Calculated properties

VCuPd2 (F222) / PBEsol (remark: doubtful: the cell and its end members may not have kept one structure) / energy of mixing ΔE_mix (reference states: VPd3 and VCu3, both in space group I4/mmm) -36.53 meV/atom